{"formula": "Cu2InGaO4", "sg": "C2/m", "case": "at a pressure of 2.5 GPa", "xc": "AM05", "mean electron effective mass [electron masses]": 0.47}
{"formula": "VAsO5", "sg": "P-1", "case": "(001) biaxial strain, ε = +2%", "xc": "DFT (LDA)", "remark": "doubtful", "mean electron effective mass [electron masses]": 4.91}
{"formula": "Na2Mg2CS", "sg": "P4mm", "case": "(001) biaxial strain, ε = -0.75%", "xc": "DFT (r2SCAN)", "mean electron effective mass [electron masses]": 0.21}
{"formula": "InNbO4", "sg": "P-4m2", "case": "at a pressure of 4 GPa", "xc": "DFT (PBEsol)", "remark": "doubtful", "mean electron effective mass [electron masses]": 0.68}
{"formula": "TiGeSi2O8", "sg": "Immm", "case": "+2% biaxial strain in the (100) plane, other dimensions held", "xc": "DFT (LDA)", "mean electron effective mass [electron masses]": 0.96}
{"formula": "Sn3SSe5", "case": "sheet", "xc": "revPBE", "remark": "doubtful", "mean electron effective mass [electron masses]": 0.35}
{"formula": "SiGe3C4", "sg": "P-43m", "case": "under uniaxial strain of -1% in the [001] direction", "xc": "AM05", "mean electron effective mass [electron masses]": 0.39}
{"formula": "Na6SiWO8", "sg": "P2", "case": "(100) biaxial strain, ε = -1%", "xc": "DFT (PBEsol)", "remark": "doubtful", "mean electron effective mass [electron masses]": 3.20}
{"formula": "NaBiF6", "sg": "Fm-3m", "xc": "rev-vdW-DF2", "mean electron effective mass [electron masses]": 1.02}
{"formula": "GaAl2N3", "sg": "Cm", "case": "+1.5% biaxial strain in the (010) plane", "xc": "GLLB-SC", "mean electron effective mass [electron masses]": 0.28}
{"formula": "PbCdTe2", "sg": "R3m", "xc": "revPBE", "mean electron effective mass [electron masses]": 0.22}
{"formula": "LuScAl2O6", "sg": "R3", "xc": "DFT (PBE)", "remark": "doubtful", "mean electron effective mass [electron masses]": 3.97}
{"formula": "NaTaSO2", "sg": "P4/mmm", "case": "(110) biaxial strain, ε = +1%", "xc": "DFT (r2SCAN)", "mean electron effective mass [electron masses]": 0.32}
{"formula": "Pb2ZrTiO6", "sg": "R3m", "case": "+0.5% biaxial strain in the (0001) plane", "xc": "DFT (PBE)", "mean electron effective mass [electron masses]": 1.56}
{"formula": "LuSi2NbO8", "sg": "I-4m2", "xc": "RPBE", "remark": "doubtful", "mean electron effective mass [electron masses]": 2.21}
{"formula": "SnSi7C8", "sg": "Cm", "case": "+1.5% [001]/[010] shear strain", "xc": "DFT (r2SCAN)", "mean electron effective mass [electron masses]": 0.35}